DFT results

At the vdW-DF2 level, a neutral missing Sn atom (v_Sn) (site 1 of 2) in SnSi6 in Cm (42-atom supercell, Sn-rich conditions) (remark: doubtful: it includes the strain energy of another functional's geometry) shows an E_form of 0.5 eV.
At the MS0 level, a neutral missing O atom (v_O) (site 3 of 3) in Mg2CdSn3O6 in Cm (48-atom supercell, referenced to the pure elements) (remark: doubtful: it includes the strain energy of another functional's geometry) shows an E_form of 4.4 eV.
According to DFT-PBEsol, a neutral Ru antisite on the Li site (Ru_Li) in LiSr2RuO6 in Fm-3m (40-atom supercell, referenced to the pure elements) has an E_form of 0.5 eV.
According to PET-OMat-S (machine-learned potential), a neutral missing Bi atom (v_Bi) in KBa2BiO in P4/mmm (40-atom supercell, referenced to the pure elements) has an E_form of 2.9 eV.
According to optB86b-vdW, a neutral V interstitial in VSiC2 in P3m1 (48-atom cell, from the pure elements) (remark: doubtful: it includes the strain energy of another functional's geometry) has an E_form of 0.4 eV.
At the DFT-PBEsol level, a neutral missing Ga atom (v_Ga) (site 4 of 8) in Ga4PAs3 in P3m1 (48-atom supercell, referenced to the pure elements) (remark: doubtful) shows an E_form of 4.1 eV.
At the DFT-PBEsol level, a neutral Al vacancy (site 1 of 8) in Al8P2As3Sb3 in Cm (32-atom cell, from the pure elements) shows an E_form of 2.6 eV.
According to PET-OMat-S (machine-learned potential), a neutral La vacancy in LaPdGa in P-6m2 (36-atom cell, from the pure elements) has an E_form of 3.3 eV.
According to DFT (LDA), a neutral missing Al atom (v_Al) (site 1 of 4) in Ni2CuAl4 in R3m (28-atom supercell, referenced to the pure elements) (remark: doubtful: it includes the strain energy of another functional's geometry) has an E_form of 1.9 eV.
According to SevenNet-l3i5 (machine-learned potential), a neutral In vacancy (site 3 of 3) in In3Ga4P6As in Cm (28-atom cell, from the pure elements) has an E_form of 2.9 eV.
At the optB88-vdW level, a neutral Ta-on-Sb antisite in Ti5TaSb2 in P-4m2 (32-atom cell, from the pure elements) (remark: doubtful: it includes the strain energy of another functional's geometry) shows an E_form of 0.5 eV.
At the hybrid DFT (HSE06) level, a neutral Al vacancy (site 5 of 6) in Al8P7As in Amm2 (32-atom cell, from the pure elements) (remark: doubtful: it includes the strain energy of another functional's geometry) shows an E_form of 4.8 eV.